We ran r2SCAN+rVV10 with HSE06 band edges on Fm-3m Rb2S(111) on P-3m1 SnS2(0001) and found that its VBM of Rb2S relative to SnS2 is 1.51 eV and its CBM of Rb2S relative to SnS2 is 2.19 eV.

We ran r2SCAN+rVV10 with HSE06 band edges on α-CdP2 (100) deposited on perovskite GdGaO3 (100) (remark: 4f levels left out) and found that its VBM of CdP2 relative to GdGaO3 is 3.12 eV and its CBM of CdP2 relative to GdGaO3 is -0.585 eV.

We ran r2SCAN+rVV10 with HSE06 band edges on tetragonal CuGaS2 (103) deposited on orthorhombic Al4CO4 (110) and found that its VBM of CuGaS2 relative to Al4CO4 is 1.51 eV and its CBM of CuGaS2 relative to Al4CO4 is -1.52 eV.

When rhombohedral CuAlO2 (01-12) deposited on cubic BaSnO3 (100) is calculated with r2SCAN+rVV10 with HSE06 band edges, the VBM of CuAlO2 relative to BaSnO3 is 1.93 eV and the CBM of CuAlO2 relative to BaSnO3 is 2.84 eV.

When orthorhombic LaGaO3 (001) deposited on cubic Gd2O3 (110) is calculated with r2SCAN+rVV10 with HSE06 band edges (remark: 4f levels left out), the VBM of LaGaO3 relative to Gd2O3 is -0.358 eV and the CBM of LaGaO3 relative to Gd2O3 is -0.246 eV.

We ran r2SCAN+rVV10 with HSE06 band edges on cubic CdS (110) deposited on hexagonal SrIn2P2 (10-10) and found that its VBM of CdS relative to SrIn2P2 is -2.42 eV and its CBM of CdS relative to SrIn2P2 is -1.32 eV.

Measurements on the interface of ZnS with GaP find a valence band offset of 0.83 eV (GaP's edge is the higher). When hexagonal ZnS (0001)A [4H polytype] deposited on cubic GaP (111)B is calculated with r2SCAN+rVV10 with HSE06 band edges, the VBM of ZnS relative to GaP is -0.694 eV and the CBM of ZnS relative to GaP is 0.535 eV.

When orthorhombic perovskite NaMgF3 (001) deposited on trigonal CaMg2Bi2 (10-11) is calculated with r2SCAN+rVV10 with HSE06 band edges, the VBM of NaMgF3 relative to CaMg2Bi2 is -7.96 eV and the CBM of NaMgF3 relative to CaMg2Bi2 is 1.08 eV.

We ran r2SCAN+rVV10 with HSE06 band edges on orthorhombic FeP2 (101) deposited on cubic NaCl (100) and found that its VBM of FeP2 relative to NaCl is 2.37 eV and its CBM of FeP2 relative to NaCl is -2.70 eV.

We ran r2SCAN+rVV10 with HSE06 band edges on rhombohedral Sb2Te2Se (0001) deposited on cubic CdF2 (111) and found that its VBM of Sb2Te2Se relative to CdF2 is 4.01 eV and its CBM of Sb2Te2Se relative to CdF2 is -1.01 eV.

We ran r2SCAN+rVV10 with HSE06 band edges on Pmmn CrSBr(001) on Fd-3m Ge(110) and found that its VBM of CrSBr relative to Ge is -1.33 eV and its CBM of CrSBr relative to Ge is -0.269 eV.

We ran r2SCAN+rVV10 with HSE06 band edges on rhombohedral RbTbS2 (0001) deposited on cubic BAs (111)B (remark: 4f levels left out) and found that its VBM of RbTbS2 relative to BAs is -0.566 eV and its CBM of RbTbS2 relative to BAs is 0.805 eV.

When rhombohedral Ga2O3 (10-11) deposited on tetragonal SnO2 (100) is calculated with r2SCAN+rVV10 with HSE06 band edges, the VBM of Ga2O3 relative to SnO2 is 0.635 eV and the CBM of Ga2O3 relative to SnO2 is 2.42 eV.

We ran r2SCAN+rVV10 with HSE06 band edges on cubic Ca3SnO (110) deposited on cubic Si (110) and found that its VBM of Ca3SnO relative to Si is 1.12 eV and its CBM of Ca3SnO relative to Si is 0.241 eV.

When I41/amd GdVO4(110) on Pna21 CdP2(010) is calculated with r2SCAN+rVV10 with HSE06 band edges (remark: 4f levels left out), the VBM of GdVO4 relative to CdP2 is -3.61 eV and the CBM of GdVO4 relative to CdP2 is -1.27 eV.

When half-Heusler ZrCoBi (110) deposited on cubic Si (110) is calculated with r2SCAN+rVV10 with HSE06 band edges, the VBM of ZrCoBi relative to Si is -0.347 eV and the CBM of ZrCoBi relative to Si is -0.167 eV.